crystal  space group  system  functional  remark  result
FeNiBiSbS₂  P2₁, No. 4  -  r²SCAN+rVV10  -  density ρ 7.76 g/cm3; E_hull (compound itself excluded from the hull) 148 meV atom⁻¹; atomization energy per atom 3.78 eV/atom; electronic density of states at the Fermi level N(EF) 0.32 per eV per atom
CaFe₂Ni₃ intermetallic  P6/mmm, No. 191  -  r2SCAN meta-GGA  -  G-modulus 73 GPa; E-modulus 184 GPa
Sc₂ZrGa intermetallic  Pnma, No. 62  -  r2SCAN meta-GGA  -  volume per atom 22 Å³ per atom
TiVN₂ (titanium vanadium nitride)  R3̄m, No. 166  (101̄4) face, slab: large  BEEF-vdW, on RPBE's structures  relaxed again into space group C2/c  E_ads(H) from BEEF-vdW 0.31 eV
chalcopyrite MgSiSb₂  -  -  a fit to the RPA's screening (on r²SCAN's bands)  -  range-separation parameter 1.11 Å⁻¹
TlAlAs2  I-42d  -  r2SCAN meta-GGA  -  net magnetic moment μ 0.0 μB per atom
Cu₃VSe₄ (copper vanadium selenide)  Fmm2, No. 42  -  r2SCAN meta-GGA  -  density ρ 5.50 g/cm3; E_hull (compound itself excluded from the hull) 70 meV atom⁻¹; atomization energy per atom 3.82 eV/atom
Nd₂CuInS₅ (neodymium copper indium sulfide)  Pnma, No. 62  -  r2SCAN meta-GGA  4f moments left out  net magnetic moment μ 0.0 μB per atom
NaCu3O4  Pm-3n  -  r²SCAN+U  -  ΔEf -0.9 eV/atom
Si₅C₅H₂  P3̄m1, No. 164  -  HSE06 hybrid DFT  -  calculated band gap 2.8 eV
Nd5NiBi2  Pbam  (201) surface  r2SCAN meta-GGA  -  surface formation energy 0.8 J/m2
Sr3(AsO4)2  R-3m  atoms: as cut  G₀W₀@r²SCAN  -  one-shot GW band gap 7.39 eV